[PBE+D4] AsIn6P2Sb3 (Pmm2, #25): theoretical VBM–CBM gap = 0.00 eV